[MACE-MPA-0 (machine-learned potential)] Ge9 Pb1 in Cm (remark: without LO-TO splitting): highest zone-center phonon = 258 cm-1
[PET-OMAD-S (machine-learned potential)] Ag1 Cu1 Sn1 in I4/mmm (remark: without LO-TO splitting): highest zone-center phonon = 182 cm-1